Computed values

crystal  system  functional  remark  ¹¹⁵In NMR quadrupolar coupling parameter C_Q [MHz]  EFG asymmetry parameter η
a-InGaO (In:Ga = 2:1)  In atom (bonded to 4 O and 1 H; to 5 O without the defect; 1.94 Å from the defect) at interstitial H (charge -1; as H on metal; nearest metals In at 1.9 Å, In at 1.9 Å, Ga at 2.3 Å, In at 3.2 Å and Ga at 3.3 Å)  r2SCAN  such values missed their lab check, which had only other elements; a learned potential made the glass; usually not the lowest form at this charge  287  0.65